Calculated properties

compound & system & method & remark & oxygen-17 quadrupolar coupling C_Q [MHz] \\
\hline
amorphous Ga-Zn-O with Ga:Zn = 1:1 & O atom (bonded to 2 Ga and 1 Zn; 3.28 Å from the defect) at an O vacancy (charge +2; the missing O was bonded to 2 Ga and 1 Zn; nearest metals Zn at 2.7 Å, Ga at 2.7 Å, Ga at 3.1 Å, Zn at 3.7 Å and Ga at 3.8 Å) & HSE06 on r2SCAN geometries & such values missed their lab check; a learned potential made the glass & 5.93 \\